First-principles data

CaIrO3-type MgSiO3, at 4.5 GPa | HSE06 | E_onset (α = 10 μm⁻¹): 8.682 eV | spectral reflectance at 589 nm: 6.795 % | real part of the complex refractive index at 589 nm: 1.705 | extinction coefficient κ (λ = 589 nm): 0.000 | real part of the complex refractive index at 193 nm: 1.830 | extinction coefficient κ (λ = 193 nm): 0.000; vs measured: MgSiO3 (enstatite) at ambient pressure: refractive index 1.65 (approximate average index)
Co5Ni2Si2Ge2 [P3m1] | LDA | electronic density of states near the Fermi level (within about 0.4 eV): 0.916 states/eV per atom | DOS spin polarization near EF: -8.10 % | maximum atom-resolved spin moment: 0.257 μB